Q: What does RPBE on r2SCAN+rVV10 geometries give for a shorted capacitor of polar (Pca21) Hf0.5Zr0.5O2 (001) between Ti-ended TiC(111) electrodes (8 cation planes thick, ordered alloy, rock-salt TiC strained to fit the film, abrupt single-domain model, polarization counted from cubic fluorite, polarized from bottom to top, with one O moved from the film's outermost layer into the electrode at the bottom interface, one per 79 Å², neutral cell) (remark: the same calculation in r2SCAN+rVV10 missed its lab check; an electrode reconstructed; the defect may be spread over several sites; the film became distorted at an interface)?
A: The energy cost of moving the O atom from the film into the electrode is 1.00 eV.

Q: What does optB88-vdW//rev-vdW-DF2 give for O loss from adsorbed HCHO to give CH$_2$* and O* on Ru(0001) after preadsorption of 1.9 C5H5 per nm² (1.59 nm² cell) (remark: the same calculation in rev-vdW-DF2 missed its lab check on clean surfaces' barriers; any barrier to entering the layer is left out)?
A: The saddle-point energy with respect to the gaseous reactant is -0.50 eV.

Task: estimate the LAK on r2SCAN+rVV10 geometries result for 2H-WS2 (P63/mmc) with Cl on 6.25% of the S sites (2.3×10²¹ cm⁻³) (bulk layered crystal, periodic array of neutral dopants, at the undoped r2SCAN+rVV10 lattice, site symmetry 3m, no spin-orbit coupling) (remark: not checked against measurements).
Answer: computed bandgap of the undoped material 1.193 eV

Task: estimate the r2SCAN+rVV10 result for a short-circuited TiN(111)/Al$_{0.67}$Sc$_{0.33}$N(0001)/TiN(111) capacitor with a wurtzite film and Ti-terminated electrodes (8 cation planes thick, ordered alloy with zigzag chains of the rarer cation, rock-salt TiN strained to fit the film, abrupt single-domain model, polarized from bottom to top, with one N vacancy in the layer of cation plane 4 from the bottom, one per 55 Å², neutral cell, planes counted from the interface that the polarization points away from) (remark: not checked against measurements; the electrode is strained by up to 5.6%).
Answer: change in band position relative to the Fermi level in cation plane 1 on introducing the defect -0.11 eV, change in band position relative to the Fermi level in cation plane 2 on introducing the defect -0.38 eV, change in band position relative to the Fermi level in cation plane 3 on introducing the defect -0.56 eV, change in band position relative to the Fermi level in cation plane 4 on introducing the defect -0.89 eV, change in band position relative to the Fermi level in cation plane 5 on introducing the defect -0.60 eV and change in band position relative to the Fermi level in cation plane 6 on introducing the defect -0.43 eV

Q: What does PBE0-D3(BJ)//ωB97X-D3(BJ) give for an intermediate in the gas-phase formation of RhH$_2$Cl and BH$_2$Cl from RhHCl$_2$ and BH$_3$ via ligand exchange (triplet, with both the old and the new bonds, off the path) (remark: not checked against measurements)?
A: The ΔH_298 with respect to the isolated reactants is -141.8 kJ/mol.

Q: What does DFT (r2SCAN) give for the C–N complex (C$_{O}$–N$_{O}$) in monoclinic gallium(III) oxide (charge +1, at a 3-fold site of O, C1 symmetry, local vibrational mode: the highest of 2, mainly a stretch of N-C) (remark: its lab check passed, but had no case like this)?
A: The harmonic vibrational frequency is 1467 cm⁻¹, the harmonic wavenumber after ¹⁴N → ¹⁵N isotopic substitution at the defect N atom is 1445 cm⁻¹ and the harmonic frequency with ¹³C substituted for ¹²C at the defect C atom is 1436 cm⁻¹.

Task: estimate the transition-state theory on rev-vdW-DF2//r2SCAN+rVV10 result for the reaction O-H* + O-SnI3* → (O)2SnI2* + HI (later ligand exchange; following O-H* + SnI4 → O-SnI3* + HI; the grafted Sn is bonded to one O of the surface) on a-SiO$_2$ (4.1 OH/nm²) (1.45 nm² cell) (remark: r2SCAN+rVV10 missed its lab check on barriers; one patch of a glass that a learned potential made).
Answer: barrier-crossing rate constant at 100 °C expressed as log10(k/s⁻¹) -5.0, barrier-crossing rate constant at 200 °C expressed as log10(k/s⁻¹) -1.3, barrier-crossing rate constant at 300 °C expressed as log10(k/s⁻¹) 1.2 and barrier-crossing rate constant at 400 °C expressed as log10(k/s⁻¹) 2.9

Q: What does LAK on r2SCAN geometries give for an O atom (bonded to 1 In and 3 Zn; 3.64 Å from the defect) at interstitial H (charge -1; as H on metal; nearest metals Zn at 1.7 Å, Ga at 1.9 Å, Zn at 2.4 Å, Ga at 2.5 Å and In at 3.4 Å) in In-Ga-Zn oxide (amorphous, 1:2:1 metal atomic ratio) (remark: such values missed their lab check; a learned potential made the glass; usually not the lowest form at this charge)?
A: The ¹⁷O quadrupolar coupling constant C_Q is -2.28 MHz.

Q: What does DFT (r2SCAN) give for an O atom (bonded to 3 In; 2.02 Å from the defect) at an O vacancy (charge +2; the missing O was bonded to 2 In and 1 Zn; nearest metals In at 2.4 Å, Zn at 2.5 Å, In at 2.6 Å, In at 3.3 Å and In at 3.6 Å) in amorphous In-Ga-Zn oxide (In:Ga:Zn = 10:1:1) (remark: not checked against measurements; a learned potential made the glass; the structure isn't a minimum in HSE06; includes a lasting rearrangement of the glass; without the cell's charged background, about 0.2 eV higher per unit of positive charge; with the core hole its sign may differ)?
A: The initial-state O 1s binding energy relative to the average for oxygen in the defect-free film is 0.01 eV and the O 1s binding energy shift in the initial-state approximation, relative to the same atom without the defect is 0.47 eV.

Task: estimate the RPBE on r2SCAN geometries result for Ru-site K in amorphous Ru$_{37}$Ta$_{37}$N$_{26}$ (mean over sites) (remark: not checked against measurements; a learned potential made the glass; only 2 sites gave a value).
Answer: energy of substitution with K and Ru chemical potentials taken from the bulk elements 4.79 eV

Task: estimate the r2SCAN+rVV10 result for a rearranged hydroxyl-terminated (OH) hexagonal La$_2$O$_3$(0001) slab after HCl adsorption at 5.0 molecules nm⁻² (1.20 nm² cell) (remark: a rebuilt layer, which a real surface needn't reach; from a provisional projection).
Answer: ICOHP before modification, averaged over the intact back bonds between La and lifted surface O bound to 1 added H -3.88 eV and mean ICOHP of unbroken O–La backbonds after surface modification (lifted surface O bound to 1 added H) -2.44 eV

Q: What does r2SCAN on HSE06 geometries give for the Sn–O complex (Sn$_{In}$–O$_{i}$) in bixbyite indium(III) oxide (charge 0, spin 1/2, on the In site with 6 O at a mean 2.19 Å, about C1 symmetry) (remark: this charge is never the stable one)?
A: The total spin-up minus spin-down population of the In atoms is -0.01 electrons, the total spin-up minus spin-down population of the O atoms is 1.01 electrons and the total spin-up minus spin-down population of the Sn atoms is -0.01 electrons.

Task: estimate the DFT (r2SCAN) result for Ta-doped InGaZnO$_4$ (R3m, 11.1% of Ga sites substituted, 1.4×10²¹ cm⁻³) (crystal with Ga and Zn in separate layers, periodic array of neutral dopants, at the undoped r2SCAN lattice, site symmetry m, no spin-orbit coupling) (remark: not checked against measurements; another form is close in energy, and other methods may prefer it).
Answer: average energy of the next-to-lowest Ta d-derived level within the conduction band, referenced to the valence-band maximum 4.31 eV, minimum energy of the second-lowest Ta d band within the conduction band, measured from the valence-band edge 3.98 eV, top of the second-lowest Ta d level in the conduction band above the valence band edge 4.70 eV, filling of the second-lowest tantalum d level in the conduction band 0.0 % and Ta weight of the second-lowest Ta d level in the CB 58 %

Q: What does DFT (r2SCAN) give for an O atom (bonded to 2 In and 1 Ga at 1.79 to 2.12 Å) in amorphous ternary oxide containing indium and gallium in a mole ratio of 1 to 2 (defect-free, quenched sample 3) (remark: such values missed their lab check; a learned potential made the glass; the sign means little, as η is near 1)?
A: The ¹⁷O quadrupolar coupling constant C_Q is -4.90 MHz and the quadrupolar asymmetry parameter η$_Q$ is 1.

Task: estimate the RPBE//rev-vdW-DF2 result for the reaction Rh(hfac)(CO)2(g) + 5/3 O3(g) → Rh(s) + 5/2 CF2O(g) + 2 CO2(g) + 5/2 CO(g) + HF(g) (hfac: hexafluoroacetylacetonate) (remark: this method missed its lab check, putting depositions too far uphill).
Answer: ΔE$_{rxn}$ (electronic) -11.49 eV, Gibbs free energy of reaction at 200 °C and 1 bar partial pressure of each gas -15.61 eV, Gibbs free energy of reaction at 300 °C and 1 bar partial pressure of each gas -16.42 eV and Gibbs free energy of reaction at 400 °C and 1 bar partial pressure of each gas -17.22 eV

Q: What does DFT (r2SCAN) give for Nb on Zr's site next to Sr on Zr's site in monoclinic ZrO2 in P21/c (in its lowest form at each charge) (remark: not checked against measurements)?
A: The lowest diagonal component of the elastic dipole tensor in its principal axes, for charge state -1 and a Fermi level at the valence band edge (positive if it swells the crystal) is 7.2 eV, the second-largest principal value of the elastic dipole tensor P$_{ij}$ at q = -1 with the Fermi level at the valence band edge (positive sign for expansion) is 10.1 eV and the P$_{max}$(q = -1, E$_F$ = E$_{VBM}$), largest eigenvalue of the elastic dipole tensor (positive = expansion) is 17.1 eV.

Task: estimate the PW6B95-D3(BJ)//ωB97X-D3(BJ) result for the gas-phase abstraction by NH$_2$ from Rh(EtCp)(CO)2 giving Rh(cyclo[C(CH$_2$CH$_2$)CHCHCHCH])(CO)$_2$ and NH$_3$ (remark: the same calculation in ωB97M-V missed its lab check on transition metals' reaction enthalpies).
Answer: heat of reaction ΔH at 298 K -23.6 kJ/mol

Task: estimate the DFT (r2SCAN) result for Si in an interstitial position in cubic tungsten in Pm$\bar{3}$n (remark: not checked against measurements).
Answer: Si defect formation energy (reference: elemental bulk Si) 5.31 eV

Task: estimate the DFT (r2SCAN) result for substitutional Ru_Sc at the coincidence boundary between Al$_3$Sc (111) and N-terminated wz-AlN (000$\bar{1}$) (substituting on the most compressed Sc site, one solute atom per 1.16 nm², matched at 4:13 surface cells, rotated by 13.9°, AlN strained by 3.2% and 3.2%) (remark: not checked against measurements; an idealized interface, with no sites tried inside the AlN).
Answer: E$_{seg}$ vs. substitutional solute in bulk Al$_3$Sc (E$_{seg}$ < 0: segregation favored) -0.56 eV

Task: estimate the r2SCAN+rVV10 result for Ga-doped antipolar orthorhombic Pbca ZrO$_2$ with 6.25% Ga on the cation sites and 1.56% charge-compensating O vacancies on the O sites (clamped to the polar phase's (111) plane at +1% biaxial strain, in its own lowest orientation, one quasi-random Zr30Ga2O63 cell) (remark: not checked against measurements).
Answer: relative energy with respect to the ferroelectric Pca2_1 film 6.7 meV per formula unit

Q: What does PBEsol on r2SCAN+rVV10 geometries give for a free-standing (100) film of 8 cation layers cut from polar orthorhombic (Pmn21) HfO2 (indexed on a 3.4 × 5.1 × 3.8 Å cell, with 2 H2O taken up on each face per 39 Å² cell) (remark: not checked against measurements)?
A: The relative energy ΔE taking the bulk m-phase (P21/c) and isolated H$_2$O at 0 K as zero is 199.3 meV per cation and the E(parent bulk) − E(monoclinic P21/c bulk) is 115.1 meV per cation.

Task: estimate the transition-state theory on HSE06-D3(BJ)//r2SCAN+rVV10 result for the reaction N-SiH2(NHtBu)* + NH2 → N-SiH(NHtBu)* + NH3 (hydrogen abstraction by a radical; following N-H* + SiH2(NHtBu)2 → N-SiH2(NHtBu)* + tBuNH2; the grafted Si is bonded to one NH of the surface) on β-Si$_3$N$_4$(0001) (NH$_2$: 6.0/nm², NH: 6.0/nm²) (1.50 nm² cell) (remark: not checked against measurements).
Answer: log10 of the barrier-crossing rate in s⁻¹ per vacant site from the gas phase at 100 °C and 1 Torr 4.7, log10 of the barrier-crossing rate in s⁻¹ per vacant site from the gas phase at 200 °C and 1 Torr 4.4, log10 of the barrier-crossing rate in s⁻¹ per vacant site from the gas phase at 300 °C and 1 Torr 4.2, log10 of the barrier-crossing rate in s⁻¹ per vacant site from the gas phase at 400 °C and 1 Torr 4.1, log10 of the rate constant (s⁻¹) for reaction from the adsorbed state at 100 °C 11.4 and log10 of the rate constant (s⁻¹) for reaction from the adsorbed state at 200 °C 11.5

Task: estimate the r2SCAN with a full core hole result for an O atom (neighbours Ga at 1.86 Å (which has 4 O), Ga at 1.90 Å (4 O), Zn at 2.08 Å (4 O), Zn at 2.11 Å (4 O)) in amorphous ternary oxide containing gallium and zinc in a mole ratio of 2 to 1 (defect-free, quenched sample 2, 1 eV broadening, energy scale calibrated to ZnO's measured peak) (remark: such values missed their lab check; a learned potential made the glass).
Answer: E$_{onset}$ (O K-edge, σ = 0.25 Mb) 532.98 eV, O K-edge absorption centroid position in the 528–548 eV window 538.92 eV, energy of the 1st of 3 peaks in the oxygen K-edge X-ray absorption spectrum 534.5 eV, O K-edge absorption peak energy (2nd of 3 peaks) 537.0 eV and E$_{peak}$ (O K-edge absorption, peak 3 of 3) 545.5 eV

Q: What does harmonic transition-state theory on r2SCAN+rVV10//rev-vdW-DF2 give for the TiSi$_2$(111) surface reaction SiH$_3$N(CH$_3$)$_2$* → SiH$_2$N(CH$_3$)$_2$* + H* (C54 structure, Si-terminated slab, 10.3 at./nm² of preadsorbed Cl) (1.36 nm² cell) (remark: the same calculation in rev-vdW-DF2 missed its lab check on clean surfaces' barriers; the surface itself rearranges; the layer rearranges into a lower form than its reference; it may split as it lands; the layer has a lower arrangement that the search missed; counts from the reactant's rearranged layer; the top may be too high, as its layer is in a higher form than the reactant's; may include a further rebuilding of the surface; may be too fast, as any rise to the separated fragments isn't counted)?
A: The log10 of the forward rate coefficient in s⁻¹ at 200 °C is -3.5, the log10 of the forward rate coefficient in s⁻¹ at 300 °C is -0.7 and the log10 of the forward rate coefficient in s⁻¹ at 400 °C is 1.3.

Task: estimate the ωB97M-V/SMD//B3LYP-D4 result for the first intermediate in the aqueous cleavage of the Ge-Ge bond of Ge(GeH3)(OH)2-GeH3 (a cluster model of germanium) by F⁻ (1 further explicit water, etchant at 1 mol/L, associative path; at this point: adduct).
Answer: Ge–Ge(leaving group) Wiberg bond index 0.91, IAO charge on the central Ge atom 0.99 e, IAO charge on the leaving Ge 0.21 e and Ge-F Wiberg bond order (new bond) 0.33

Q: What does PW6B95-D3(BJ)//ωB97X-D3(BJ) give for the pre-reaction complex of the gas-phase protolysis AlH(CH$_3$)$_2$ + CH$_3$SH → Al(CH$_3$S)(CH$_3$)$_2$ + H$_2$ (singlet) (remark: not checked against measurements)?
A: The ΔH_298 with respect to the isolated reactants is -62.4 kJ/mol.

Task: estimate the DFT (r2SCAN) result for Al vacancy hopping in cubic ScAl in Pm$\bar{3}$m (self-diffusion).
Answer: defect-induced volume change upon relaxation, lowest-energy state -3.4 Å^3 and transition-state relaxation volume 8.5 Å^3

Q: What does hybrid DFT (HSE06) give for Sn on Ga's site next to a vacancy of Ga in zinc-blende GaAs in F-43m (net spin 1 μB at charge -1 and 0 μB at charge -2)?
A: The configuration-coordinate difference ΔQ between the q = -1 and q = -2 equilibrium geometries is 3.08 amu^½ Å and the peak atomic displacement for the -1/-2 charge-state pair is 0.21 angstrom.

Q: What does DFT (r2SCAN) give for MoSi2 in I4/mmm?
A: The bulk modulus from uniform scaling of the cell at fixed fractional coordinates is 222 GPa.

Task: estimate the r2SCAN molecular dynamics result for the recoil ejection of MoN from the surface of initially bare Mo(110), then modified (added N: 7.2 per nm²) (kick along the outward normal to the group MoN as a whole with ligands that it shared with its neighbours, which has 10 Mo-Mo, 1 Mo-N and 2 N-Mo bonds to the surface and whose Mo lies 1.01 Å below the highest atom, 0.84 nm² cell at 0 K, one trajectory after a recoil of 16.71 eV, the departing fragment being the kicked atoms with any ligands that hung on them, less any that have broken away).
Answer: height gained by the departing fragment at t = 92.17 fs 3.55 angstrom, height gained by the departing fragment at t = 111.72 fs 4.06 angstrom, height gained by the departing fragment at t = 132.5 fs 4.53 angstrom and height gained by the departing fragment at t = 151.83 fs 5.00 angstrom

Q: What does r2SCAN+rVV10 give for the reaction Si-Si + H2 → Si-H + H-Si of one molecule with one Si-Si bond in amorphous SiOₓ with x = 1.5 (modelled as Si44O66) (at one 2.41 Å bond picked as typical, with the attacked Si bonded to 4 Si, and the leaving Si to 2 O and 2 Si at angles of 102°, 110° and 118° to the bond) (remark: the glass is a bond-switching model)?
A: The zero-point energy correction to the pre-reaction complex energy (relative to the free gas and the empty glass) is 0.04 eV and the ZPVE contribution to the reaction energy ΔE$_r$ (w.r.t. the gas-phase reactant and guest-free glass) is 0.19 eV.

Q: What does HSE06 on r2SCAN geometries give for an O atom (bonded to 3 Ga at 1.84 to 2.14 Å) in amorphous ternary oxide containing indium and gallium in a mole ratio of 1 to 5 (defect-free, quenched sample 3) (remark: such values missed their lab check; a learned potential made the glass; the sign means little, as η is near 1)?
A: The ¹⁷O quadrupolar coupling constant C_Q is -3.64 MHz.